DFT results

Q: What does HSE06 on r2SCAN geometries give for an O atom (neighbours Zn at 1.97 Å (which has 5 O), Zn at 1.99 Å (5 O), Zn at 2.01 Å (5 O), In at 2.17 Å (5 O); 2.9 Å from the defect) at an O vacancy holding one H (charge 0; as H on metal; the missing O was bonded to 1 In, 1 Ga and 2 Zn; nearest metals Ga at 1.6 Å, In at 2.0 Å, Zn at 2.6 Å, Zn at 2.7 Å and Zn at 2.7 Å) in amorphous InGaZnO_x (In/Ga/Zn molar ratio 5/1/6) (remark: not checked against measurements; a learned potential made the glass; it may ionize in a larger cell; this form is never the stable one in HSE06)?
A: The isotropic hyperfine interaction constant of the ¹⁷O nucleus is -45.9 MHz, the smallest-magnitude ¹⁷O A-tensor principal component is -34.3 MHz, the oxygen-17 principal hyperfine parameter A of intermediate magnitude is -34.3 MHz and the oxygen-17 principal hyperfine parameter A of largest magnitude is -69.2 MHz.